{"compound": "ZrSnSeS3", "system": "2D slab", "method": "DFT-LDA", "mixing energy relative to isostructural ZrSnSe4 and ZrSnS4 sheets [meV/atom]": 2.730}